DFT results

Task: estimate the PBE result for anatase-type ZrO2(110) [I41/amd, No. 141] (4.3 Å thick layer).
Answer: VBM depth below vacuum 5.30 eV

Task: estimate the PBE+D3(BJ) result for an atomically thin sheet of monoclinic HfSnS2Se2 [P2/m, No. 10] (thickness of 4 layers).
Answer: energy of cleavage 0.38 J m⁻²

Task: estimate the PBE0@PBE result for monoclinic HfZrO4(001) [P21, No. 4] (15.6 Å thick layer).
Answer: E_vac − E_CBM 0.95 eV

Task: estimate the PBE result for orthorhombic ScGaN2(010) [Pmc21, No. 26] (11.8 Å thick layer) (remark: doubtful: it includes the strain energy of another functional's geometry).
Answer: surface energy per unit area 1.62 J m⁻²

Task: estimate the PBE result for monoclinic Al7InGa2P10 [Pm, No. 6].
Answer: hole conductivity effective mass (directional harmonic mean) 0.366 m_e and mixing energy relative to In4GaP5 and Al4GaP5 in the R3m structure 5.429 meV/atom

Q: What does PET-OMat-S (machine-learned potential) give for hexagonal La2Zn6Pb3Si [P-6m2, No. 187]?
A: The heat of formation is -0.04 eV atom⁻¹.

Task: estimate the optB88-vdW result for the (100) surface of Rb2PdTe2 [Immm] (4.0 Å film).
Answer: workfunction 3.59 eV

Task: estimate the WC result for La2YAl3O9 [P-3m1].
Answer: hole conductivity effective mass (directional harmonic mean) 0.839 m_e

Task: estimate the PBE result for monoclinic HfZrSi2 [P21/m, No. 11].
Answer: unit-cell parameter a 5.284 Å, cell parameter along the b axis 3.797 Å, c-axis lattice parameter 6.957 Å, mass density 7.753 g/cc, avg. NN distance rNN 2.600 Å and β (conventional cell) 90.18 degrees

Task: estimate the r2SCAN result for a neutral vacant C site (Va_C) (site 3 of 6) in monoclinic SnSi5C6 [Cm, No. 8] (cell size N_atoms = 36).
Answer: average nearest-neighbor outward relaxation at the defect site -0.037 Å and maximum host-atom displacement Δr_max 0.343 Å

Task: estimate the PBEsol result for scheelite-type SrMoO4(001) (9.1 Å thick layer).
Answer: VBM depth below vacuum 7.21 eV

Q: What does PET-MAD-S 1.6 (machine-learned potential) give for monoclinic InGaN2(010) [Cm, No. 8] (5.0 Å thick layer)?
A: The surface energy per unit area is 1.61 J m⁻².